Computed values

Task: estimate the PET-OMAD-S (machine-learned potential) result for Y$_{6}$InBiO$_{2}$ (yttrium indium bismuth oxide) in Fm$\bar{3}$m (uniaxial strain ε = +0.5% along [110]).
Answer: E$_{strain}$ 0.211 meV atom⁻¹ and uniaxial normal stress (compression negative) 0.602 GPa

Q: What does mBEEF give for In2GaP3 in I-4m2 (-0.75% biaxial strain in the (001) plane)?
A: The E$_{strain}$ is 0.834 meV atom⁻¹ and the average in-plane normal stress (+ tensile, − compressive) is -0.902 GPa.

Task: estimate the PET-OMat-S (machine-learned potential) result for intermetallic MoRu$_{4}$Co in R3 ((0001)-plane biaxial strain: +1.6%, cell clamped out of plane).
Answer: E$_{strain}$ 12.84 meV atom⁻¹ and average in-plane normal stress (+ tensile, − compressive) 8.840 GPa

Task: estimate the PET-OMAD-S (machine-learned potential) result for Al4SiC4 in P63mc (+1.5% biaxial strain in the (0001) plane).
Answer: E$_{strain}$ 6.870 meV atom⁻¹ and average in-plane normal stress (+ tensile, − compressive) 6.364 GPa